Relaxed structures from a DFT study of the reaction Al(CH3)3* → Al(CH3)2* + CH3* on Al/Co-terminated CoAl(110) precovered with 3.3 PF3 per nm²

They can include metastable forms and reference structures, such as a clean host or a free molecule. Learned potentials proposed many of the starting structures, and made any amorphous part.

A slab (Al32Co32F9P3), relaxed in rev-vdW-DF2 with the first 32 atoms held:
76
Lattice="9.8332 0 0 -3.2777 9.2708 0 0 0 25" pbc="T T F"
Al 0 0 6
Co 2.458 0 6
Al 4.917 0 6
Co 7.375 0 6
Co -0.819 2.318 6
Al 1.639 2.318 6
Co 4.097 2.318 6
Al 6.555 2.318 6
Al -1.639 4.635 6
Co 0.819 4.635 6
Al 3.278 4.635 6
Co 5.736 4.635 6
Co -2.458 6.953 6
Al 0 6.953 6
Co 2.458 6.953 6
Al 4.917 6.953 6
Co 0.819 1.159 8.007
Al 3.278 1.159 8.007
Co 5.736 1.159 8.007
Al 8.194 1.159 8.007
Al 0 3.477 8.007
Co 2.458 3.477 8.007
Al 4.917 3.477 8.007
Co 7.375 3.477 8.007
Co -0.819 5.794 8.007
Al 1.639 5.794 8.007
Co 4.097 5.794 8.007
Al 6.555 5.794 8.007
Al -1.639 8.112 8.007
Co 0.819 8.112 8.007
Al 3.278 8.112 8.007
Co 5.736 8.112 8.007
Al 4.92 0.002 10.024
Co 7.371 0.003 9.985
Al 1.636 2.314 10.022
Co 4.08 2.328 10.008
Al 6.556 2.316 10.024
Co 8.993 2.329 10.006
Al -1.639 4.64 10.025
Co 0.835 4.623 10.008
Al 3.281 4.64 10.02
Co 5.756 4.624 10.007
Co -2.455 6.95 9.986
Al -0.002 6.953 10.025
Co 2.441 6.968 10.006
Al 4.92 6.957 10.002
Co -0.802 9.255 10.006
Al 6.553 9.268 10.003
Co 0.805 1.139 11.916
Co 5.738 1.164 11.935
Co -0.816 5.798 11.935
Co 4.115 5.82 11.914
Co 5.736 8.112 11.938
Al 3.265 1.152 12.049
Al -0.004 3.463 12.049
Al 4.912 3.491 12.047
Al 1.653 5.796 12.047
Al 8.207 1.127 12.099
Co 2.46 3.48 12.117
Co 7.376 3.478 12.116
Al 6.545 5.822 12.101
Al -1.672 8.113 12.1
Co 0.822 8.116 12.116
Al 3.308 8.112 12.1
P 2.429 3.444 14.164
P 7.347 3.447 14.162
P 0.811 8.087 14.163
F 5.963 3.354 14.941
F 1.049 3.565 14.946
F 1.228 6.766 14.946
F 2.964 2.169 14.951
F 8.075 2.288 14.969
F 3.213 4.522 15.013
F 7.941 4.655 15
F -0.53 8.35 14.973
F 1.726 9.08 14.992
